formula & case & functional & remark & result \\
\hline
single gas-phase pair of neutral Ca atoms & lowest electronic state found, classical scattering by the repulsive part of the potential, by centre-of-mass energy & scalar-relativistic r²SCAN & not checked against measurements & diffusion cross-section Q⁽¹⁾ at E = 100 eV 3.65 Å²; diffusion cross-section Q⁽¹⁾ at E = 300 eV 2.01 Å²; diffusion cross-section Q⁽¹⁾ at E = 1000 eV 0.960 Å²; diffusion cross-section Q⁽¹⁾ at E = 3000 eV 0.427 Å² \\
one H$_{2}$S molecule on suspended single-layer h-BN with a tetravacancy (one N plus its three neighbors) whose 6 edge atoms are substituted with O & - & transition-state theory on rev-vdW-DF2 on r²SCAN+rVV10 geometries & not checked against measurements; rough, by a factor of ten or more; no tunnelling & log10 k (through-sheet barrier-crossing rate k in s⁻¹ per opening, from gas at 1 bar, 25 °C) -34.6; log10 k (through-sheet barrier-crossing rate k in s⁻¹ per opening, from gas at 1 bar, 400 °C) -12.9 \\